Simulation summary

formula; case; theory; remark; coverage-induced change in adsorption energy from the clean surface (positive if weaker) [eV]
HI adsorbed on Ru(0001) precovered with 1.3 cod per nm²; 1.59 nm² cell, cod: 1,5-cyclooctadiene; RPBE//rev-vdW-DF2; "the same calculation in rev-vdW-DF2 missed its lab check on clean surfaces; an adsorbed state may be short-lived; the clean surface's cell may differ in width"; 0.18